First-principles data

When a Cl atom (bonded to Si; one of 2 alike) of intact adsorbed SiCl2 on HfO2 (amorphous, 6.7 surface OH per nm²) (surface coverage 0.84 nm⁻²) is calculated with HSE06 ΔSCF on r2SCAN+rVV10 geometries (remark: its lab check passed, but had no case like this; one small patch, and a learned potential made the glass; a bond of the surface opens), the core-level Cl 2p3/2 binding energy (from the vacuum level of the adsorbate-free surface, calibrated to one measured line) is 202.90 eV. When the gas-phase abstraction Cu(P(CH3)3)(acac) + Cl → Cu(CH3C(O)CHC(CH2)O)(P(CH3)3) + HCl (acac: acetylacetonate) is calculated with PW6B95-D3(BJ)//ωB97X-D3(BJ) (remark: the same calculation in ωB97M-V missed its lab check on activation energies), the activation enthalpy at 298 K (from separated reactants, doublet path) is -38.5 kJ/mol.